Formula, Symmetry, Theory, Occupation n_4p per Ga atom, Occupied Ga 4p band centre relative to EF [eV]
Ni2RhGa, P4/mmm, r2SCAN, 2.3, -4.17